compound; space group; case; functional; average lattice thermal conductivity at 300 K (BTE, r2SCAN) with the atomic mass of one element changed [W m-1 K-1]; maximum directional κ_L at 300 K from the r2SCAN phonon Boltzmann transport equation with one element's mass modified [W m-1 K-1]; smallest principal component of the lattice thermal conductivity tensor at 300 K from the Boltzmann transport equation with r²SCAN and a modified mass for one element [W m-1 K-1]; lattice thermal conductivity anisotropy κ_max/κ_min at 300 K with one element's mass changed (BTE, r2SCAN); κ_lat (avg., isotopically pure, 300 K, r2SCAN-BTE, mass of one element modified) [W m-1 K-1]; mean phonon Γ/ω at 300 K (r2SCAN BTE, atomic mass of one species altered) [%]
monoclinic LuScBr4Cl2; C2/m; temperature: 300, mass of: Lu, mass: 45.0; Boltzmann equation in r2SCAN+rVV10, with Lu's mass set to 45; 2.71; 4.80; 0.58; 8.33; 2.73; 2.86